Simulation summary

1. the gas-phase dissociative electron attachment e⁻ + Nb(NEt2) → Nb + NEt2⁻: ωB97M-V//ωB97X-D3(BJ) (remark: not checked against measurements) thermochemical threshold energy at 0 K 2.63 eV
2. Ru, (0001) single crystal, transport along [11-20], fully diffuse surface scattering (p = 0): r²SCAN + a Boltzmann size-effect model (remark: not checked against measurements) square-wire resistivity at 295 K (5 nm wide) 14.7 μΩ cm, square-wire resistivity at 295 K (10 nm wide) 11.1 μΩ cm, square-wire resistivity at 295 K (20 nm wide) 9.09 μΩ cm
3. amorphous In-Ga-Zn oxide (In:Ga:Zn = 4:2:3), In atom (bonded to 5 O; 2.25 Å from the defect) at an O vacancy holding one H (charge +1; as H on metal; the missing O was bonded to 3 In; nearest metals In at 2.0 Å, In at 2.2 Å, In at 2.2 Å, Ga at 3.0 Å and Zn at 3.1 Å): r²SCAN (remark: such values missed their lab check, which had only other elements; a learned potential made the glass) quadrupole coupling C_Q of ¹¹⁵In 217 MHz, field-gradient asymmetry η 0.32
4. polar orthorhombic (Pca21) HfO2 with Mg on 3.12% of the cation sites and compensating vacancies on 1.56% of the O sites, stress-free, one quasi-random Hf31MgO63 cell, single domain, axis 1 the long one and 3 along the polarization as counted from fluorite: LDA (remark: not checked against measurements) elastic constant C11 410 GPa, elastic constant C22 404 GPa, elastic constant C33 400 GPa, elastic constant C23 138 GPa, elastic constant C13 131 GPa, elastic constant C12 164 GPa
5. clean a-InGaZnO4 slab, F atom (bonded to Mo; one of 4 alike) of intact adsorbed MoF6, coverage = 0.86/nm2: HSE06 ΔSCF on r²SCAN+rVV10 geometries (remark: its lab check passed, but had no case like this; one small patch, and a learned potential made the glass; partly dissociated, with a bond stretched by over 18%; a bond of the surface opens; less sure, as electrons probably drifted into a level that the hole pulls down) core-level F 1s binding energy (from the vacuum level of the adsorbate-free surface, calibrated to one measured line) 691.22 eV
6. a free-standing (110) film of 6 cation layers cut from tetragonal (P42/nmc) ZrO2, indexed on a 3.6 × 3.6 × 5.2 Å cell, with 1 × (O replaced by 2 F) on each face per 26 Å² cell: one-shot HSE06 on r²SCAN+rVV10 orbitals and geometries (remark: not checked against measurements; it may have no barrier to the lower form; only metastable) surface energy (mean of both faces, relative to the crystal and free HF and H2O at 0 K) 0.27 J/m2, energy relative to the bulk monoclinic (P21/c) phase and free HF and H2O at 0 K 171.7 meV per cation, energy change from the bare film (per O replaced by 2 F, taking up HF and giving off H2O, negative if favorable) -2.497 eV, change in ionisation energy from the bare film (from the bulk band edge, mean of both faces) 0.41 eV
7. the gas-phase dissociation WCp(NO) → WCp + NO: r²SCAN-D4//ωB97X-D3(BJ) (remark: not checked against measurements; a ground state's spin is unsure; a structure keeps a stray imaginary mode) bond dissociation energy at 0 K 4.29 eV
8. intermediate minimum on the potential energy surface for the gas-phase ligand exchange MoF6 + AlCl3 → MoClF5 + AlCl2F, singlet state, old and new bonds both present: PW6B95-D3(BJ)//ωB97X-D3(BJ) (remark: not checked against measurements) enthalpy at 298 K relative to the separated reactants -48.1 kJ/mol
9. gaseous TaCl(OH), name: chloro(hydroxo)tantalum: ωB97M-V//ωB97X-D3(BJ) (remark: the doublet is spin-contaminated, so the true gap may differ much; a ground state's spin is unsure) electronic energy of the doublet relative to the quartet -0.12 eV
10. Ti5Si3 in P63/mcm, Co migration by the vacancy mechanism, on Ti's site, paired with a vacancy of Ti: RPBE on r²SCAN geometries (remark: not checked against measurements) solute-vacancy binding energy (positive if they attract) 0.06 eV
11. L10 PdZn in P4/mmm, r2SCAN structure: r²SCAN with spin–orbit coupling product ρλ of resistivity and mean free path (constant mean free path, along a) 14.7 ×10⁻¹⁶ Ω m², product ρλ of resistivity and mean free path (constant mean free path, along c) 7.28 ×10⁻¹⁶ Ω m², product ρλ of resistivity and mean free path (constant mean free path, from the conductivity's mean over directions) 11.0 ×10⁻¹⁶ Ω m²
12. (100) facet of HfF4, ligand transfer F* + BBr3 → Br* + BFBr2, which hands Br to a top Hf atom (originally bonded to 6 F), surface area of 1.52 nm² per cell: r²SCAN+rVV10 length of the new Br-Hf bond in the product 2.45 Å